Computed values

MgPtO3 (space group R3c) by r2SCAN meta-GGA -> largest ωLO among the polar modes 679 1/cm
YMoN3 (space group Ama2, orthorhombic) by r2SCAN meta-GGA -> Y root mean square displacement (1D RMSD) at 0 K 0.039 Å, Mo root mean square displacement (1D RMSD) at 0 K 0.031 Å, N root mean square displacement (1D RMSD) at 0 K 0.057 Å